Calculated properties

With r2SCAN meta-GGA, we obtain for Mn on Hf's site in HfSiO4 [I41/amd] (net spin 4 μB at charge +1 and 3 μB at charge 0) (remark: the spin is unsure; from an extrapolated curve; such barriers missed their lab check, and real ones can be far lower) a classical capture barrier from the configuration-coordinate curves (hole capture at charge 0) of 0.12 eV and a Marcus capture barrier (hole capture at charge 0) of 0.13 eV.
With r²SCAN-D4/SMD//B3LYP-D4, we obtain for the aqueous cleavage of the Si-N bond of Si(NH2)2(OH)-NH2 (a cluster model of silicon nitride) by HF with HCl (3 further explicit waters, etchant at 1 mol/L, its parts already together, associative path) (remark: this method missed its lab check) a Gibbs energy of the reactant complex relative to the separated reactants (25 °C) of -43.3 kJ/mol, a Gibbs energy of the first transition state relative to the separated reactants (Si-O forms, 25 °C) of -27.6 kJ/mol, a Gibbs energy of the first intermediate relative to the separated reactants (adduct, 25 °C) of -64.0 kJ/mol, a Gibbs energy of the second transition state relative to the separated reactants (2 H transfers, 25 °C) of -47.5 kJ/mol, a Gibbs energy of the second intermediate relative to the separated reactants (adduct, 25 °C) of -98.2 kJ/mol and a Gibbs energy of the third transition state relative to the separated reactants (2 H transfers, 25 °C) of -89.6 kJ/mol.